DFT results

an adatom of O on free-standing monolayer BiOCl; rev-vdW-DF2 (remark: the same atoms are lower as another defect; not checked against measurements); binding energy of the free neutral atom to the sheet (positive if bound) 0.94 eV
single O atom adsorbed on free-standing puckered GeS monolayer; HSE06 (remark: the same atoms are lower as another defect; depends on the cell's size; not checked against measurements); binding energy of the free neutral atom to the sheet (positive if bound) 4.39 eV
an adatom of Sb on free-standing monolayer 2H-MoSe2; r²SCAN+rVV10 (remark: not checked against measurements); binding energy of the free neutral atom to the sheet (positive if bound) 0.29 eV
single Ti adatom on a freestanding 1T-ZrSe<sub>2</sub> monolayer; r²SCAN+rVV10 (remark: depends on the cell's size; not checked against measurements); binding energy of the free neutral atom to the sheet (positive if bound) 4.39 eV
aluminum adatom on a free-standing trigonal-prismatic (2H) MoTe<sub>2</sub> monolayer; rev-vdW-DF2 (remark: a carrier spreads over the cell; not checked against measurements); binding energy of the free neutral atom to the sheet (positive if bound) 1.39 eV
Au adatom on the S side of free-standing monolayer Janus 2H-WSSe; HSE06 (remark: not checked against measurements); binding energy of the free neutral atom to the sheet (positive if bound) 0.41 eV
C_ad on free-standing ML phosphorene; HSE06 (remark: the same atoms are lower as another defect; not checked against measurements); binding energy of the free neutral atom to the sheet (positive if bound) 4.53 eV
antimony adatom on a free-standing trigonal-prismatic (2H) WS<sub>2</sub> monolayer; r²SCAN+rVV10 (remark: not checked against measurements); binding energy of the free neutral atom to the sheet (positive if bound) 0.23 eV
an adatom of Ti on free-standing monolayer MoS2 (2H) under 4% biaxial tension; rev-vdW-DF2 (remark: not checked against measurements); binding energy of the free neutral atom to the sheet (positive if bound) 3.90 eV
single Cu adatom on a freestanding 1T-HfS<sub>2</sub> monolayer; HSE06 (remark: depends on the cell's size; not checked against measurements); binding energy of the free neutral atom to the sheet (positive if bound) 2.00 eV
single Ni adatom on a freestanding 1T-PtS<sub>2</sub> monolayer; rev-vdW-DF2 (remark: the same atoms are lower as another defect; not checked against measurements); binding energy of the free neutral atom to the sheet (positive if bound) 3.19 eV
an adatom of Al on free-standing monolayer 1T-ZrS2; HSE06 (remark: depends on the cell's size; not checked against measurements); binding energy of the free neutral atom to the sheet (positive if bound) 2.35 eV